Formula	Symmetry	System	Theory	Remark	CBM depth below vacuum [eV]	experiment
tetragonal SrTiO<sub>3</sub>	-	(001) slab, TiO<sub>2</sub> termination above SrO, from the bulk band edges	r2SCAN	-	4.33	SrTiO3 (Pm-3m): electron affinity 3.9 eV
C4H8CuN4O8	C2/c	(100) surface, ending in H2O3 over N and O, from the bulk band edges	r²SCAN+rVV10	-	5.25	-
monoclinic MgGa<sub>2</sub>V<sub>3</sub>O<sub>8</sub>	C2/m	(110) slab, V termination above Ga, from the bulk band edges	r2SCAN	-	3.85	-
Mg(ClO4)2·2H2O	C2/m	(001) surface, ending in O over Cl, from the bulk band edges	HSE06	-	2.46	-
RbMnP2O7	P21/c	(001) surface, ending in half a plane of O over O, Rb, P, PO, O, Mn2O6, O, PO, P, Rb, O and 2 O, from the bulk band edges	r²SCAN+U	-	5.68	-
Na3HoCl6(10-1) slab	P21/c, monoclinic	Cl termination above Cl and Cl, from the bulk band edges	r²SCAN+rVV10	4f levels left out	2.28	-
La11Y5O24	C2	(001) surface, ending in LaO2 over La2O, from the bulk band edges	r2SCAN	-	0.56	-
marcasite FeS2	Pnnm	(101) surface, ending in S over Fe, from the bulk band edges	r2SCAN	-	3.81	-